First-principles data

r²SCAN with HSE06 band edges gives C on N's site in ZnAl2GeN4 (I-42m) a number of unpaired electrons (q = +2) of 1, a number of unpaired electrons (q = +1) of 2, a number of unpaired electrons (q = 0) of 1 and a number of unpaired electrons (q = -1) of 0.00.
r²SCAN with HSE06 band edges gives Se_i in YCuSe2 (C2/m) (remark: further charges may be stable) an E_ZPL (hole capture, initial charge -1) of 1.67 eV, a d_FC (hole capture, initial charge state -1) of 0.78 eV, a mean phonon energy of the q → q + 1 hole-capture transition with q = -1 of 16 meV, a lower bound to the Huang-Rhys S factor for hole capture at a centre in charge state -1 of 49.4, a classical activation energy for non-radiative capture of a hole by the defect with charge -1 of 0.25 eV and a PL band maximum ħω_max for radiative capture of a VBM hole in charge state -1 of 0.88 eV.
r²SCAN with HSE06 band edges predicts that interstitial H in HfSnSi2O7 (C2) (in the growth that favours it most) has a ΔE_f(q = +1) with the Fermi energy at the VBM of -0.46 eV and a ΔE_f(q = -1) with the Fermi energy at the VBM of 3.51 eV.
HSE06 gives the (10-11) surface of LaAu3F12 (R-3c) (F termination above F and F, from the bulk band edges) an E_vac − E_CBM of 5.9 eV.
PBE0 predicts that a nearest-neighbor Zn_Ga–Zr_Ga pair in monoclinic gallium oxide has a (0/+1) defect level above the top of the valence band of 0.98 eV.
r²SCAN with HSE06 band edges predicts that O_N in Y2ScN3 (P-3m1) (crystallographic site 1b, atomic coordinates (0, 0, 0.5)) (remark: further charges may be stable; Its formation energy is below zero at every Fermi level, so either the crystal takes up this defect in bulk, or a competing phase that would limit it isn't listed) has a (0/+1) defect level above the top of the valence band of 0.99 eV and a (0/+1) defect level below the bottom of the conduction band of 0.00 eV.
HSE06 predicts that Lu_Hf in ferroelectric orthorhombic hafnium oxide (remark: the host may rearrange around Lu_Hf(+1)) has a (0/+1) defect level above the top of the valence band of 0.44 eV and a (0/+1) defect level below the bottom of the conduction band of 5.64 eV.
HSE06 predicts that a nearest-neighbor S_N–N_i pair in w-aluminum nitride has an association energy (energy cost of separating the pair) for Fermi level in the middle of the gap of 0.84 eV and an association energy (energy cost of separating the pair) for neutral pair from neutral constituents of 3.42 eV.